Calculations on Mg3O2(OH)2 (space group P-3m1) with r²SCAN+rVV10 yield an average volume per atom of 8.5 A^3/atom.
With HSE06+D3, we obtain for SbAsSe<sub>3</sub> (space group No. 62) a calculated direct band gap of 0.97 eV, a calculated electronic band gap E<sub>g</sub> with SOC included of 0.89 eV, a theoretical density of 5.95 g/cm^3 and an E<sub>hull</sub> (compound itself excluded from the hull) of 19 meV atom⁻¹.
With r²SCAN+rVV10, we obtain for the Sc<sub>3</sub>OsC<sub>4</sub>(001) surface (space group No. 71) a work function of 2.24 eV.
With r2SCAN, we obtain for LaPd2Al10 (space group Fmmm) a formation enthalpy of -0.44 eV per atom.
Calculations on the As<sub>i</sub> defect in In<sub>4</sub>Sn<sub>3</sub>O<sub>12</sub> (space group No. 2) with the study of a defect (r²SCAN, against HSE06's band edges) yield a ΔE<sub>f</sub> of the defect at midgap under optimal growth conditions for its formation of -2.13 eV and a ΔE<sub>f</sub> of the interstitial (E<sub>F</sub> at mid-gap, μ of the pure element) of -2.13 eV.
With r²SCAN+rVV10, we obtain for the Ag<sub>3</sub>BiTe<sub>4</sub>(1-11) surface (space group No. 2) a work function of 4.97 eV.
With r²SCAN+U, we obtain for ordered Ba<sub>0.875</sub>Ca<sub>0.125</sub>CrF<sub>5</sub> (space group No. 1) a G-modulus of 23 GPa and a Young's modulus of elasticity of 58 GPa.
With r²SCAN+rVV10, we obtain for BaCdPF (space group No. 129) a theoretical density of 5.64 g/cm^3, an E<sub>hull</sub> (compound itself excluded from the hull) of -18 meV atom⁻¹ and an E<sub>coh</sub> of 4.07 eV per atom.
With r²SCANh, we obtain for spinel Y<sub>2</sub>ZnS<sub>4</sub> a calculated band gap of 1.69 eV.
With r2SCAN, we obtain for La<sub>6</sub>Pd<sub>13</sub>Zn<sub>4</sub> (space group No. 229) a theoretical density of 8.98 g/cm^3, an E<sub>hull</sub> (compound itself excluded from the hull) of -23 meV atom⁻¹, an E<sub>coh</sub> of 4.42 eV per atom and a density of states at the Fermi level of 0.39 per eV per atom.
With r2SCAN, we obtain for the HfPdGe(210) surface (space group No. 11) a γ<sub>surf</sub> of 1.71 J m⁻².
Calculations on the (100) surface of NiRhAs6 (space group C2/m) (no spin) with r²SCAN+rVV10 yield a γ<sub>surf</sub> of 0.98 J m⁻².